Computed values

r²SCAN+rVV10 gives LaSbTe in Pnma, No. 62 an electron effective mass me* along the a direction of 0.37 m_e, an effective electron mass in the b direction of 0.62 m_e and an electron effective mass along the c axis of 0.76 m_e.
r²SCAN+rVV10 gives SrCuScTeSe2 in Cmcm, No. 63 an electron effective mass me* along the a direction of 0.40 m_e, an electron effective mass along the c axis of 1.6 m_e and an effective electron mass in the b direction of 2.1 m_e.
r²SCAN predicts that Li2PbSiSe2S2 in C2, No. 5 has an electron effective mass at 11° from the normal to the ab plane of 0.31 m_e, an effective electron mass in the b direction of 0.53 m_e and an electron effective mass at 11° from the a axis of 1.0 m_e.
r²SCAN+rVV10 gives C7H11O15S2Sc3 in P-1, No. 2 a me* at 4° from the (100) plane normal of 6.9 m_e and an electron effective mass in a direction tilted 12 degrees from the c axis of 45 m_e.